Computed values

1. monoclinic ZrO2 (space group No. 14), nearest-neighbor C_O–Cl_O pair, charge -2, spin 1/2, on the O site with 4 Zr at a mean 2.21 Å and the O site with 3 Zr at a mean 2.09 Å, about C1 symmetry, nucleus: Zr with 7 O at 2.06 to 2.28 Å, 3.11 Å from the atom with the most spin: PBEsol on HSE06 geometries (remark: hardly checked against measurements for such a metal; the orbital term is left out, and may be large; the isotropic part lacks core polarization) anisotropic component (A∥ − A_iso)/2 of the ⁹¹Zr hyperfine tensor -6.95 MHz
2. ordered Hf0.5Zr0.5O2 (space group No. 7), nearest-neighbor F_O–N_O pair, polar orthorhombic phase, Hf and Zr in alternate (001) planes, charge -1, spin 1/2, on the O site with 1 Hf and 2 Zr at a mean 2.11 Å and the O site with 2 Hf and 2 Zr at a mean 2.19 Å, about C1 symmetry, nucleus: Zr with 7 O at 2.08 to 2.21 Å, 3.31 Å from the atom with the most spin: DD-PBE0 on HSE06 geometries (remark: hardly checked against measurements for such a metal; the orbital term is left out, and may be large; the isotropic part lacks core polarization) anisotropic component (A∥ − A_iso)/2 of the ⁹¹Zr hyperfine tensor -3.70 MHz
3. zircon-type ZrSiO4, nearest-neighbor F_O–P_Si pair, charge -1, spin 1/2, about C1 symmetry, nucleus: Zr with 1 F at 2.10 Å and 7 O at 2.17 to 2.33 Å, 3.47 Å from the atom with the most spin: r2SCAN on HSE06 geometries (remark: hardly checked against measurements for such a metal; this charge is never the stable one; the orbital term is left out, and may be large; the isotropic part lacks core polarization; in a test radical the isotropic part was over 25% off the all-electron value) anisotropic component (A∥ − A_iso)/2 of the ⁹¹Zr hyperfine tensor -8.39 MHz
4. monoclinic HfO2 (space group No. 14), nearest-neighbor Ta_Hf–Zr_Hf pair, charge -1, spin 1, about C1 symmetry, nucleus: Zr with 7 O at 2.06 to 2.29 Å, part of the defect, 3.33 Å from the atom with the most spin: HSE (remark: hardly checked against measurements for such a metal; the isotropic part lacks core polarization) anisotropic component (A∥ − A_iso)/2 of the ⁹¹Zr hyperfine tensor 0.89 MHz